At the r2SCAN on r2SCAN+rVV10 geometries level, a surface Mo atom (bonded to H and 10 Mo, and to N of the adsorbate; 0.1 Å above the adsorbate-free surface's top heavy atom) beside the adsorbed product of the step NH3 → NH2* + H* (NH3 dissociates at a bond to H) on clean (110) surface of molybdenum (areal coverage of 0.89 per square nanometer) (remark: the product may have lower forms) shows a Mo Bader charge (ground state) of 0.41 e and an atoms-in-molecules (AIM) charge on Mo with the core vacancy present and its charge counted of -0.04 e. At the r2SCAN on r2SCAN+rVV10 geometries level, a Mo atom (in F5Mo; bonded to 5 F, and to C of the surface) of reacted MoF6 (split into CH3F5Mo (with CH3 from the slab, with no bond to the surface) and F (on Si)) on amorphous SiO2 with 2.1 OSiMe3 and 2.1 OH per nm² (areal coverage of 0.69 per square nanometer) (remark: one small patch, and a learned potential made the glass; the surface is metastable, as it has a lower form; other products may be lower; less sure, as electrons probably drifted into a level that the hole pulls down) shows an atoms-in-molecules (AIM) charge on Mo with the core vacancy present and its charge counted of 2.51 e and a gain in QTAIM electron population of the adsorbate due to the core hole (exaggerates the charge transfer) of 0.76. According to r2SCAN on r2SCAN+rVV10 geometries, a Mo atom (bonded to 2 O and 2 Cl, and to 2 O of the surface) of intact adsorbed MoO2Cl2 on clean m-HfO2(-111) (areal coverage of 0.76 per square nanometer) (remark: less sure, as electrons probably drifted into a level that the hole pulls down) has an atoms-in-molecules (AIM) charge on Mo with the core vacancy present and its charge counted of 2.27 e and a gain in QTAIM electron population of the adsorbate due to the core hole (exaggerates the charge transfer) of 0.56. According to r2SCAN, interstitially incorporated Mo in amorphous Ta2O5 (total cell charge +1, mean over cells of the lowest-energy site) (remark: a learned potential made the glass) has a Bader partial charge of molybdenum of 1.49 e and a spin moment of the whole cell (N↑ − N↓) of 1 μ_B.